First-principles data

Within PW91, monoclinic Hg₃PbSe₂Te₂ (space group Cm) is found to have a conduction-band effective mass of 0.14 m₀.

Within PBE+D3(BJ), trigonal ordered SnS₀.₅Se₁.₅ (space group P-3m1) is found to have a conduction-band effective mass of 0.28 m₀.

Within PBEsol, rhombohedral Al₂CaO₆Zr (space group R32) (remark: doubtful) is found to have a conduction-band effective mass of 1.58 m₀.

tetragonal Ba₂O₆SnTi (space group P4/mmm) (with the lattice vectors of Sr₂TiSnO₆) was studied in LDA (remark: doubtful), where its conduction-band effective mass equals 0.60 m₀.

Within PBEsol, Sc2AlGa3N6 (space group Pm) is found to have a conduction-band effective mass of 0.24 m₀.

Within PBEsol, monoclinic Ga₄Se₇Sn (space group Pc) is found to have a conduction-band effective mass of 0.25 m₀.

tetragonal ordered GeS₀.₄Se₀.₂Te₀.₄ (space group I4mm) was studied in optB88-vdW, where its conduction-band effective mass equals 0.26 m₀.

Within PBEsol, Lu2S3 (space group R-3c) (remark: doubtful) is found to have a conduction-band effective mass of 0.84 m₀.

Within PBEsol, γ-lithium tetrathiophosphate is found to have a conduction-band effective mass of 0.82 m₀.

hexagonal AlAs₄B₃ (space group P-6m2) was studied in PBE+D3(BJ), where its conduction-band effective mass equals 0.30 m₀.

rhombohedral Al₂B₂BaO₇ (space group R32) was studied in LDA, where its conduction-band effective mass equals 0.54 m₀.

Within PBEsol, rhombohedral Be₃CdS₂Se₂ (space group R3m) is found to have a conduction-band effective mass of 0.38 m₀.

hexagonal Be₂ClInN₂ (space group P-6m2) was studied in RPBE, where its conduction-band effective mass equals 0.27 m₀.

zinc orthosilicate-II (+0.75% equibiaxial strain in (001)) was studied in PBE, where its conduction-band effective mass equals 0.33 m₀.

monoclinic ordered Hf₀.₅Zr₀.₅O₂ (space group C2/m) (+0.5% equibiaxial strain in (010)) was studied in PBE, where its conduction-band effective mass equals 0.91 m₀.

Within r2SCAN, beta-tridymite SiO2 (space group P63/mmc) (+1.6% biaxial strain in the (10-10) plane, other dimensions held) is found to have a conduction-band effective mass of 0.59 m₀. When SiO2 (amorphous) is measured, the electron mass is 0.5 m_e (film, tunnelling effective mass, thermally grown thin oxide, Fowler-Nordheim tunnelling).

TiSi4C5 (space group I-4m2) was studied in PBEsol (remark: doubtful), where its conduction-band effective mass equals 1.43 m₀.

Within PBE, monoclinic ordered Ga₀.₇₅Al₀.₂₅N (space group Pm) (-3% equibiaxial strain in (001)) is found to have a conduction-band effective mass of 0.22 m₀.

Within PBE, orthorhombic BaO₆SnZr₂ (space group Amm2) is found to have a conduction-band effective mass of 0.71 m₀.

Within r2SCAN+D3(BJ), tetragonal MgO₂Sn (space group P4mm) is found to have a conduction-band effective mass of 0.50 m₀.

Within SCAN, tetragonal BrI₂PbRb (space group P4/mmm) is found to have a conduction-band effective mass of 0.17 m₀.

Within PBE, Li3As2SbO6 (space group C2/m) is found to have a conduction-band effective mass of 0.42 m₀.

rhombohedral BiKO₂ (space group R-3m) (under 5 GPa pressure) was studied in PBEsol, where its conduction-band effective mass equals 0.33 m₀.

Within PBEsol+D3, orthorhombic zinc silicon nitride (-0.5% equibiaxial strain in (001)) is found to have a conduction-band effective mass of 0.33 m₀.